- ordered Ge0.25Si0.75 (No. 115), S substitutional on Ge, chemically ordered alloy: r2SCAN (remark: may be far off, from a poor partition) Bader charge of the S atom in charge state +2 -1.24 e, Bader charge of the S atom in charge state +1 -1.13 e, Bader charge of the S atom in charge state 0 -1.05 e
- gaseous Te(OH)2⁻, doublet, anion of: dihydroxotellurium: ωB97X-D3(BJ) ZPE 0.672 eV, min. harmonic vib. freq. 69 cm⁻¹, maximum harmonic wavenumber ν̃_max 3873 cm⁻¹